Simulation summary

formula; space group; system; theory; E_f [eV per atom]
Rb2AgRhI6 (rubidium silver rhodium iodide); I4/m, #87; no spin; r2SCAN+rVV10; -0.84
Th2RuZn; Amm2; -; DFT (r2SCAN); -0.37
NaMo6Se2S6; R-3, #148; -; DFT (r2SCAN); -0.82
LiTcO4 (lithium technetium oxide); Fd-3m, #227; -; DFT (r2SCAN); -1.74
Ca-Rh-Ir compound CaRhIr; Imma, #74; -; r2SCAN+rVV10; -0.46
Rb2MgGeBr6; Pc; -; r2SCAN+rVV10; -1.50
NaSrAu2Sb2; P-3m1; -; r2SCAN+rVV10; -0.66
Nb6InTe (niobium indium telluride); Pm-3, #200; -; DFT (r2SCAN); -0.18